Q: What does transition-state theory on r2SCAN+rVV10 give for the reaction MoF5* + H2 → MoHF4* + HF on methylated amorphous SiO2 (a model of SiOCH), with 2.8 Si-CH3 and 1.4 OH per nm², carrying the product of O-H* + MoF6 → O-MoF5* + HF (1.45 nm² cell, gas at 10 Pa) (remark: not checked against measurements; one patch of a glass that a learned potential made; the slab may have a lower form)?
A: The Arrhenius parameter Ea for the rate constant from the adsorbed state at 250 °C is 1.55 eV, the log10 of the frequency factor for reaction of the adsorbed molecule in s⁻¹ at 250 °C is 9.6, the log10(k/s⁻¹) from the adsorbed state at 250 °C is -5.3, the lg(k_rev/s⁻¹), T = 250 °C is 6.8, the Ea for desorption of the gaseous product (Arrhenius, 250 °C) is 0.52 eV and the log10 of the product desorption prefactor in s⁻¹ (250 °C) is 15.9.